Simulation summary

- W₂Zr₃N₅ in No. 187: PET-OMat-S (machine-learned potential) min. optical phonon freq. at Γ (imag. as negative) 70.12 cm^-1
- C₅H₁₂S₄ in No. 82: rVV10 min. optical phonon freq. at Γ (imag. as negative) 57.44 cm^-1
- Ca₂LuCo₇P₃ in No. 119: GGA-PBEsol min. optical phonon freq. at Γ (imag. as negative) 44.46 cm^-1
- Ti₄CoPd in No. 123: MACE-MPA-0 (machine-learned potential) min. optical phonon freq. at Γ (imag. as negative) 94.45 cm^-1
- PtPd₂Cu in No. 123: EAM (force field) min. optical phonon freq. at Γ (imag. as negative) 124.1 cm^-1
- CdZn₇S₆Se₂ in No. 156: MACE-MPA-0 (machine-learned potential) min. optical phonon freq. at Γ (imag. as negative) 26.74 cm^-1
- C₈H₆I₄ in No. 2, external pressure of 6 GPa: rVV10 min. optical phonon freq. at Γ (imag. as negative) 38.53 cm^-1
- SnMg₇S₆Se₂ in No. 156: PET-MAD-S 1.6 (machine-learned potential) min. optical phonon freq. at Γ (imag. as negative) -35.92 cm^-1
- TiAgNiGa in F-43m: PET-OMat-S (machine-learned potential) min. optical phonon freq. at Γ (imag. as negative) 111.7 cm^-1
- Co₂Cu in No. 140: EAM (force field) min. optical phonon freq. at Γ (imag. as negative) -70.55 cm^-1
- V₅Cu in No. 123: BEEF-vdW min. optical phonon freq. at Γ (imag. as negative) 92.80 cm^-1
- TaWRhNi5 in Amm2: GGA-PBEsol min. optical phonon freq. at Γ (imag. as negative) 92.95 cm^-1
- C₂H₃N (ethanenitrile) in No. 14, external pressure of 6 GPa: r2SCAN+D3(BJ) min. optical phonon freq. at Γ (imag. as negative) 100.2 cm^-1
- Hg₃Mg₃SSe₅ in No. 156: r²SCAN min. optical phonon freq. at Γ (imag. as negative) 17.78 cm^-1
- TiPdSi in No. 129: SevenNet-0 (machine-learned potential) min. optical phonon freq. at Γ (imag. as negative) 53.53 cm^-1
- MgSrCaFeO₆ in No. 216: GGA-PBEsol min. optical phonon freq. at Γ (imag. as negative) -230.7 cm^-1
- Zr₂MnIr₂NiAl₂ in No. 115: r²SCAN min. optical phonon freq. at Γ (imag. as negative) 100.4 cm^-1
- In4O3 in I4/mmm: MACE-MPA-0 (machine-learned potential) min. optical phonon freq. at Γ (imag. as negative) -247.9 cm^-1
- Zr₂Ni₂GeSb in No. 122: MACE-MPA-0 (machine-learned potential) min. optical phonon freq. at Γ (imag. as negative) 121.6 cm^-1
- Co₆Pd₂SiGe₃ in No. 156: PET-OMat-S (machine-learned potential) min. optical phonon freq. at Γ (imag. as negative) 59.63 cm^-1
- Cd3Hg2S5 in Imm2: GGA-PBEsol min. optical phonon freq. at Γ (imag. as negative) 24.33 cm^-1
- C₇H₃IN₄ in No. 4, external pressure of 3 GPa: r2SCAN+D3(BJ) min. optical phonon freq. at Γ (imag. as negative) 40.03 cm^-1
- KHfS₂ in No. 166: PET-OMAD-S (machine-learned potential) min. optical phonon freq. at Γ (imag. as negative) 113.5 cm^-1
- Cd₄HfSiO₈ in No. 10: MACE-MPA-0 (machine-learned potential) min. optical phonon freq. at Γ (imag. as negative) -208.5 cm^-1
- CaSnC2O6 in R-3: SevenNet-l3i5 (machine-learned potential) min. optical phonon freq. at Γ (imag. as negative) 38.30 cm^-1
- BaMgZn₂ in No. 160: HSE min. optical phonon freq. at Γ (imag. as negative) 59.60 cm^-1
- LiF2H in R-3m: GGA-PBEsol min. optical phonon freq. at Γ (imag. as negative) 156.1 cm^-1, mean clamped-ion dielectric constant 1.932, n_∞ (orientational average) 1.390, Δn (n_e − n_o) 0.100; vs expt.: refractive index = 1.319 (at 589 nm, middle principal value)
- Eu2STe in P4/mmm: MACE-MPA-0 (machine-learned potential) min. optical phonon freq. at Γ (imag. as negative) 37.45 cm^-1
- Zr2Pt2GaAl in P-6m2: PET-OMat-S (machine-learned potential) min. optical phonon freq. at Γ (imag. as negative) 34.18 cm^-1
- GaAlPAs in P3m1, -1.5% biaxial strain in the (0001) plane: GGA-PBEsol min. optical phonon freq. at Γ (imag. as negative) 74.80 cm^-1
- TiP2O6F2 in P-3: SevenNet-0+D3(BJ) (machine-learned potential) min. optical phonon freq. at Γ (imag. as negative) 58.46 cm^-1
- Ag₂HgSiS₃Se in No. 8: MACE-MPA-0 (machine-learned potential) min. optical phonon freq. at Γ (imag. as negative) 20.69 cm^-1